Calculated properties

Q: What does GGA-PBEsol give for the (010) facet of VTaO5 (space group No. 11) (5.6 Å thick film)?
A: The surface energy per unit area is 0.56 J m-2.

Task: estimate the GGA-PBE result for a sheet of Sn4ZrHf3S8Se8.
Answer: ΔHf -0.86 eV/atom

Task: estimate the rev-vdW-DF2 result for PtZrSSe3 (space group No. 156).
Answer: DOS near EF (about ±0.4 eV) 0.153 states/eV per atom

Task: estimate the PET-OMat-S (machine-learned potential) result for neutral tin on the silicon site in SnSiC2 (space group No. 115) (relative to the pure elements, supercell of 32 atoms).
Answer: formation energy 1.86 eV

Q: What does GGA-PBE give for a neutral Mo-on-W antisite in WMoSSe3 (space group P3m1) (24-atom cell, from the pure elements) (remark: doubtful: it includes the strain energy of another functional's geometry)?
A: The formation energy is -0.40 eV.

Task: estimate the GGA-PBEsol result for Fe4Ni (space group I4/m).
Answer: volume 11.1 Å³ per atom

Task: estimate the PBE+D3(BJ) result for Sb substituting for Sn (site 2 of 2) in TiSn3Se8 (space group P-3m1) (1 in 9).
Answer: energy of substitution 0.74 eV

Q: What does rev-vdW-DF2 give for Sn6CuZnO8 (space group No. 107)?
A: The total magnetic moment per atom is 0.02 μB/atom.